Computed values

1. Cs₄O₄Pt, (010)-oriented film, ~13 Å thick, indexed on the ordered crystal's axes: r2SCAN meta-GGA density of states within about 0.2 eV of the Fermi level 1.145 states/eV per atom
2. Ni₂W, (110)-oriented film, approximately 11 Å thick, {111} in cubic notation, with iron replacing the outermost nickel: DFT (PBEsol) density of states within about 0.2 eV of the Fermi level 0.888 states/eV per atom, spin polarisation near the Fermi level -13.48 %, largest spin moment on one atom 1.817 μB